We ran DFT (LDA) on Pb4C3Ge (space group P-4m2) and found that its density of states within about 0.2 eV of the Fermi level is 0.183 states/eV per atom.
We ran DFT (r2SCAN) on RuMoNiSi6 (ruthenium molybdenum nickel silicide) (space group I4mm) (pressure: 4.5 GPa) and found that its density of states within about 0.2 eV of the Fermi level is 0.316 states/eV per atom.
When the Ta-Mo compound TaMo3 (space group R-3m) is calculated with DFT-PBE, the density of states within about 0.2 eV of the Fermi level is 0.466 states/eV per atom and the mean Fermi velocity is 7.294 10⁵ m/s.
We ran DFT-PBEsol on DyCo2Si2 (dysprosium cobalt silicide) (space group I4/mmm) and found that its density of states within about 0.2 eV of the Fermi level is 1.434 states/eV per atom, its spin polarisation near the Fermi level is -58.47 % and its largest spin moment on one atom is 4.787 μB.